Computed values

Compound, Symmetry, System, Functional, Remark, Result
InGaZnO4, Cmcm, "Mg substituting for In, 1 in 4", HSE06, doubtful, net spin magnetization integrated over the cell 1 Bohr magnetons
BeAg₂SnTe₂S₂, "C2, monoclinic", -, BEEF-vdW, -, volume 26.8 Å3/atom
TaMoCo₄Pt₂, "Amm2, orthorhombic", -, r2SCAN, -, DOS within ~0.4 eV of EF 0.553 states/eV per atom; spin polarization near the Fermi level 8.49 %; largest local magnetic moment (spin contribution) 1.231 Bohr magnetons
La₆P₅S, "C2/m, monoclinic", -, HSE06, -, DOS within ~0.4 eV of EF 0.169 states/eV per atom
Cs₄BeAs₂, "R3̄m, rhombohedral", -, PBE0+SOC, -, bulk modulus K 13 GPa
TlCdSbCl₆(112̄0) surface, "P312, trigonal", 6.8 Å thick layer, HSEsol, -, conduction band minimum below the vacuum level 3.29 eV
magnesium boronitride, "P4/mmm, tetragonal", "Cd on the B site, 1/4 substitution", TASK, -, net spin magnetization integrated over the cell 1 Bohr magnetons; largest local magnetic moment (spin contribution) 0.215 Bohr magnetons
Rb₃NaW₂O₈, "P3̄m1, trigonal", -, HSE12, -, calculated widest DOS gap near the Fermi level EF 6.968 eV; calculated energy gap between occupied and unoccupied states 6.968 eV
Cd₂Zn₃S₅(010) surface, "Cm, monoclinic", 5.8 Å thick layer, HISS, -, calculated E_gap 3.61 eV
YInSe₃, "R3m, rhombohedral", "I on the Se site (next to 1 In), 1/21 substitution", HSE06+D3(BJ), -, calculated widest DOS gap near the Fermi level EF 1.111 eV; calculated energy gap between occupied and unoccupied states 0.000 eV
Ba₂TiSnO₆, "Fm3̄m, cubic", "neutral H in an interstitial position, 40-atom host supercell", r2SCAN, -, maximum change in position of a host atom 0.186 Å
Co2Si, Pnma, "Pt substituting for Co (site 1 of 2), 1 in 16", r2SCAN, -, DOS within ~0.4 eV of EF 0.594 states/eV per atom; spin polarization near the Fermi level -32.83 %; net spin magnetization integrated over the cell 11.78 Bohr magnetons; largest local magnetic moment (spin contribution) 1.182 Bohr magnetons
Pt₂ZnGa₂, "P4/mbm, tetragonal", -, PET-OMat-S (machine-learned potential), -, volume 16.2 Å3/atom
pyrite-type palladium dinitride, "Pa3̄, cubic", "neutral H in an interstitial position, 48-atom host supercell", HSE06, -, calculated energy gap between occupied and unoccupied states 0.000 eV
YRh₂Ga₂, -, "thin film exposing the (100) face, approximately 8 Å thick, indexed in the ordered unit cell, with Ge on the outermost Ga sites", PBEsol, -, DOS within ~0.2 eV of EF 0.650 states/eV per atom
cadmium metastannate, "P2₁/m, monoclinic", "In on the Sn site, 1/6 substitution", r2SCAN, -, cell parameter a 5.850 Å; b-axis length 3.269 Å; unit-cell parameter c 8.330 Å; average distance from the dopant site to its 6 nearest neighbors 2.183 Å; volumetric strain based on volume per atom 0.289 %
K₂NaTiOF₅(100) surface, "I4mm, tetragonal", 11.7 Å thick layer, AM05, -, conduction band minimum below the vacuum level 2.54 eV
PdNi3GeSi, P3m1, -, r²SCAN-L, doubtful: it includes the strain energy of another functional's geometry, ΔEf -0.31 eV/atom
MgNbCo₂, -, "thin film exposing the (110) face, ≈11 Å thick, Mg → Ag substitution at the outermost Mg sites", HSE06, -, calculated E_gap 0.00 eV
SrYAgSTe₂(010) surface, "Cmcm, orthorhombic", 21.4 Å thick layer, HSE06, -, calculated E_gap 1.73 eV
beryllium dihydride(110) surface, "I4̄2d, tetragonal", 5.6 Å thick layer, r2SCAN, -, conduction band minimum below the vacuum level 3.18 eV
Ba2OsHO6, Cm, "La substituting for Ba, 1 in 10", HSE12s, not the ground state, calculated energy gap between occupied and unoccupied states 1.300 eV; net spin magnetization integrated over the cell 6 Bohr magnetons; largest local magnetic moment (spin contribution) 0.988 Bohr magnetons
L12 PtCu₃, -, "Na on the Pt site, x_Na = 25%", r2SCAN, -, cell parameter a 3.709 Å; average distance from the dopant site to its 12 nearest neighbors 2.657 Å; volumetric strain based on volume per atom 1.624 %
CoAu₂Zn₅(100) surface, "I4/mmm, tetragonal", 9.8 Å thick layer, PBEsol, -, E_vac − EF 4.67 eV
PdTeSe, "P2₁/m, monoclinic", "neutral Se interstitial, 48-atom supercell, elemental reference states", PBEsol, -, energy of formation 1.71 eV
Hf2SnSSe5, P3m1, -, HSE06+D3(BJ), -, calculated widest DOS gap near the Fermi level EF 1.140 eV; calculated energy gap between occupied and unoccupied states 1.140 eV
Ti6TaCo5, Immm, "neutral Ti vacancy (next to 7 Co, 1 Ta and 6 Ti), 24-atom cell", PBEsol, doubtful, net spin magnetization integrated over the cell 2.25 Bohr magnetons
PtNi₃(100) surface, "I4/mmm, tetragonal", 9.0 Å thick layer, r2SCAN, -, DOS within ~0.2 eV of EF 1.140 states/eV per atom; spin polarization near the Fermi level -78.68 %; largest local magnetic moment (spin contribution) 0.952 Bohr magnetons
MnAs₂F₁₂, -, 2D sheet, LDA+U, -, largest local magnetic moment (spin contribution) 4.555 Bohr magnetons
vanadium trifluoride oxide, "P2₁/c, monoclinic", "2D sheet, 2-layer slab", rVV10, -, conduction band minimum below the vacuum level 6.61 eV
CuTeSe(001) surface, "P2₁3, cubic", 9.4 Å thick layer, PBEsol, -, DOS within ~0.2 eV of EF 0.645 states/eV per atom
Hf₃Ti₂C₅, "C2/m, monoclinic", "Ta on the Ti site, 1/6 substitution", PBEsol, -, substitutional energy -0.21 eV